Relaxed structures from a DFT study of O on Se's site in free-standing monolayer MoSSe (Janus 2H)

They can include metastable forms and reference structures, such as a clean host or a free molecule. Learned potentials proposed many of the starting structures, and made any amorphous part.

A slab (Mo36OS36Se35, charge +1, net moment 1 μB), relaxed in HSE06:
108
Lattice="19.289 0 0 -9.6445 16.7047 0 0 0 19" pbc="T T F"
Se 3.122 1.861 7.849
Se 6.4 1.857 7.79
Se 9.645 1.856 7.773
Se 12.891 1.857 7.789
Se 16.168 1.861 7.848
Se -1.563 4.557 7.848
Se 1.564 4.557 7.848
Se 4.799 4.627 7.792
Se 8.03 4.637 7.768
Se 11.26 4.636 7.768
Se 14.491 4.627 7.791
Se -3.199 7.398 7.789
Se 0 7.389 7.804
Se 3.2 7.398 7.789
Se 6.423 7.42 7.768
Se 9.645 7.425 7.762
Se 12.868 7.42 7.768
Se -4.822 10.209 7.773
Se -1.606 10.198 7.779
Se 1.607 10.198 7.779
Se 4.823 10.209 7.773
Se 8.038 10.218 7.768
Se 11.252 10.218 7.769
Se -6.444 13.019 7.79
Se -3.223 12.999 7.78
Se 0.001 12.993 7.776
Se 3.224 12.999 7.78
Se 6.446 13.019 7.789
Se 9.645 13.021 7.793
Se -4.853 15.795 7.805
Se -1.616 15.781 7.78
Se 1.617 15.782 7.779
Se 4.854 15.796 7.805
Se -8.087 15.856 7.85
Se 8.088 15.856 7.849
O 0 1.857 8.549
Mo 9.646 5.568 9.446
Mo 8.036 8.353 9.446
Mo 11.254 8.353 9.446
Mo 3.2 0.01 9.521
Mo 6.423 0.001 9.472
Mo 9.645 0.002 9.457
Mo 12.867 0.002 9.471
Mo 16.09 0.009 9.52
Mo 4.801 2.787 9.487
Mo 8.031 2.785 9.455
Mo 11.259 2.785 9.455
Mo 14.49 2.787 9.487
Mo -3.203 5.548 9.487
Mo 3.204 5.549 9.486
Mo 0.001 5.552 9.52
Mo 6.426 5.566 9.456
Mo 12.864 5.566 9.456
Mo -4.819 8.348 9.456
Mo -1.605 8.345 9.471
Mo 1.605 8.344 9.471
Mo 4.82 8.348 9.455
Mo -6.433 11.142 9.456
Mo -3.215 11.136 9.457
Mo 0.001 11.136 9.458
Mo 3.216 11.136 9.457
Mo 6.434 11.141 9.456
Mo 9.645 11.143 9.457
Mo -8.047 13.939 9.488
Mo -4.827 13.928 9.472
Mo -1.609 13.922 9.459
Mo 1.61 13.922 9.458
Mo 4.829 13.929 9.472
Mo 8.048 13.94 9.487
Mo 0.001 0.11 9.585
Mo -1.516 2.732 9.586
Mo 1.516 2.731 9.585
S 3.213 1.869 11.031
S 6.431 1.861 10.978
S 9.645 1.86 10.966
S 12.859 1.861 10.978
S 16.077 1.868 11.032
S -1.616 4.633 11.032
S 1.617 4.633 11.031
S 4.831 4.646 10.987
S 8.041 4.643 10.964
S 11.25 4.643 10.964
S 14.459 4.646 10.987
S -3.218 7.423 10.978
S 0 7.436 10.999
S 3.219 7.424 10.978
S 6.434 7.426 10.964
S 9.645 7.425 10.958
S 12.857 7.426 10.965
S -4.824 10.207 10.966
S -1.608 10.212 10.974
S 1.609 10.212 10.973
S 4.825 10.207 10.966
S 8.038 10.205 10.964
S 11.252 10.205 10.965
S -6.431 12.99 10.979
S -3.212 12.99 10.974
S 0.001 12.993 10.971
S 3.214 12.99 10.973
S 6.433 12.99 10.978
S 9.645 12.984 10.987
S -8.048 15.774 11.031
S -4.812 15.772 11
S -1.603 15.777 10.974
S 1.605 15.777 10.973
S 4.813 15.772 10.999
S 8.049 15.774 11.031
S 0 1.858 11.238

A slab (Mo36OS36Se35, charge -1, net moment 1 μB), relaxed in HSE06:
108
Lattice="19.289 0 0 -9.6445 16.7047 0 0 0 19" pbc="T T F"
Se 3.119 1.861 7.849
Se 6.399 1.856 7.793
Se 9.644 1.855 7.779
Se 12.89 1.857 7.791
Se 16.17 1.863 7.848
Se -1.566 4.555 7.848
Se 1.563 4.553 7.847
Se 4.799 4.625 7.795
Se 8.029 4.636 7.775
Se 11.259 4.635 7.774
Se 14.489 4.628 7.791
Se -3.2 7.397 7.791
Se 0 7.386 7.809
Se 3.2 7.397 7.792
Se 6.422 7.42 7.774
Se 9.644 7.424 7.768
Se 12.866 7.42 7.773
Se -4.821 10.209 7.778
Se -1.606 10.198 7.785
Se 1.606 10.197 7.784
Se 4.822 10.209 7.777
Se 8.037 10.217 7.773
Se 11.252 10.217 7.774
Se -6.445 13.019 7.792
Se -3.224 12.999 7.786
Se 0.001 12.992 7.781
Se 3.225 12.999 7.784
Se 6.447 13.019 7.791
Se 9.646 13.019 7.793
Se -4.854 15.795 7.811
Se -1.617 15.781 7.786
Se 1.618 15.781 7.785
Se 4.857 15.796 7.808
Se -8.088 15.856 7.85
Se 8.092 15.858 7.846
O 0.003 1.855 8.537
Mo 9.644 5.568 9.449
Mo 8.036 8.353 9.449
Mo 11.252 8.352 9.447
Mo 3.2 0.01 9.522
Mo 6.422 0.003 9.473
Mo 9.645 0.001 9.46
Mo 12.869 0.003 9.473
Mo 16.093 0.009 9.517
Mo 4.8 2.783 9.486
Mo 8.03 2.783 9.459
Mo 11.259 2.783 9.456
Mo 14.488 2.788 9.483
Mo 0.001 5.549 9.518
Mo 3.203 5.547 9.485
Mo 16.081 5.549 9.483
Mo 6.425 5.566 9.457
Mo 12.864 5.565 9.458
Mo -4.818 8.346 9.456
Mo -1.606 8.343 9.473
Mo 1.605 8.343 9.471
Mo 4.818 8.347 9.456
Mo -6.433 11.143 9.458
Mo -3.215 11.136 9.458
Mo 0.001 11.135 9.461
Mo 3.217 11.136 9.459
Mo 6.432 11.142 9.455
Mo 9.644 11.142 9.457
Mo -8.048 13.937 9.484
Mo -4.83 13.925 9.474
Mo -1.608 13.921 9.463
Mo 1.61 13.921 9.46
Mo 4.83 13.927 9.471
Mo 8.051 13.94 9.484
Mo 0 0.106 9.583
Mo -1.513 2.73 9.583
Mo 1.516 2.731 9.583
S 3.211 1.87 11.035
S 6.428 1.859 10.983
S 9.646 1.859 10.968
S 12.862 1.863 10.98
S 16.077 1.867 11.03
S -1.618 4.633 11.03
S 1.615 4.629 11.033
S 4.829 4.644 10.987
S 8.038 4.643 10.966
S 11.249 4.64 10.965
S 14.461 4.644 10.988
S -3.219 7.419 10.981
S 0.001 7.432 11
S 3.217 7.421 10.98
S 6.431 7.424 10.965
S 9.646 7.424 10.96
S 12.857 7.426 10.965
S -4.824 10.206 10.967
S -1.609 10.211 10.974
S 1.609 10.208 10.974
S 4.827 10.207 10.967
S 8.036 10.208 10.965
S 11.25 10.205 10.965
S -6.435 12.992 10.982
S -3.215 12.989 10.975
S 0.003 12.992 10.972
S 3.215 12.992 10.974
S 6.435 12.991 10.979
S 9.646 12.985 10.988
S -8.05 15.771 11.032
S -4.813 15.771 11.002
S -1.605 15.778 10.976
S 1.606 15.776 10.974
S 4.818 15.773 10.999
S 8.05 15.775 11.032
S 0.003 1.856 11.232
